Computed values

Formula & Space group & Theory & Remark & Result \\
\hline
tetragonal MgO (magnesium oxide) & P4₂/mnm & r²SCAN+D3(BJ) & - & highest zone-centre vibration of the computed cell 631.1 cm⁻¹ \\
orthorhombic ordered CaSe₀.₂₅Te₀.₇₅ & Cmmm & PBEsol & - & hole mass (harmonic mean over directions) 0.329 m_e; shear modulus (Hill average) 27.19 GPa; Young's modulus (Hill average) 67.33 GPa; Poisson's ratio (Hill average) 0.238; longitudinal speed of sound in a polycrystal 4.269 km/s \\
tetragonal Ti₅Ag₃ & P4̄m2 & vdW-DF & doubtful: it includes the strain energy of another functional's geometry & formation energy 0.12 eV/atom \\
Ba3Au2Zn2As4 & P-3m1 & r²SCAN+D4 & - & theoretical band gap 0.00 eV \\